DFT results

celestine (SrSO4) (space group Pnma), on the r2SCAN structure by DFT (PBEsol) (remark: on the structure from r²SCAN, of the electrons alone, at long wavelengths) → RI 1.68, optical birefringence 0.0125 [measured: refractive index = 1.622 (celestine), size of the birefringence = 0.009 (celestine, at 589 nm, gamma minus alpha)]
Mo3K2O10 (space group C2/c) by DFT (PBEsol) (remark: of the electrons alone, at long wavelengths) → RI 1.81, optical birefringence 0.101
FeBaF4 (space group Cmc21), using r2SCAN+D4 cell and atomic positions by HSE06 hybrid DFT (remark: on the structure from r²SCAN+D4, of the electrons alone, at long wavelengths) → RI 1.54, optical birefringence 0.0368
grossular garnet Al2Ca3Si3O12, using r2SCAN+D4 cell and atomic positions by r2SCAN meta-GGA (remark: of the electrons alone, at long wavelengths) → RI 1.75, optical birefringence 0.000 [measured: refractive index = 1.734 (grossular, at 589 nm, synthetic)]
perovskite KMgF3 (space group Pm-3m), on the r2SCAN structure by HSE06 hybrid DFT (remark: on the structure from r²SCAN, of the electrons alone, at long wavelengths) → RI 1.41, optical birefringence 0.000 [measured: refractive index = 1.404 (at 632.8 nm)]
BeTe (space group F-43m) by B3LYP (remark: of the electrons alone, at long wavelengths) → RI 2.56, optical birefringence 0.000 [measured: refractive index = 2.65 (at 589 nm)]
CuN3 (space group I41/a), on the r2SCAN structure by r²SCAN with independent particles and r²SCAN's gap (remark: at long wavelengths) → RI 2.54, optical birefringence 1.24
chalcopyrite ZnGeP2 (space group I-42d) by r²SCAN+D3 (remark: of the electrons alone, at long wavelengths) → RI 3.24, optical birefringence 0.0371 [measured: refractive index = 3.1 (chalcopyrite, mid-infrared), size of the birefringence = 0.039 (single crystal, positive (ne > no))]
MnLiPO4 (space group Pnma) by HSE06+D3 (remark: D3 may have made this false; of the electrons alone, at long wavelengths) → RI 1.68, optical birefringence 0.0170 [measured: refractive index = 1.682 (lithiophilite, at 589 nm, greatest principal value), size of the birefringence = 0.01 (lithiophilite, single crystal, at 589 nm)]
NbTbBa2O6 (space group I4/m) by PBE0 (remark: of the electrons alone, at long wavelengths) → RI 2.05, optical birefringence 0.0128
GdLiF4 (space group I41/a), based on the r2SCAN crystal structure by r²SCAN with independent particles and HSE06's gap, at long wavelengths → RI 1.47, optical birefringence 0.0135
alpha-BiB3O6 (space group C2), on the r2SCAN structure by r²SCAN with independent particles and HSE06's gap, at long wavelengths → RI 1.80, optical birefringence 0.116 [measured: refractive index = 1.7854 (single crystal, middle principal value)]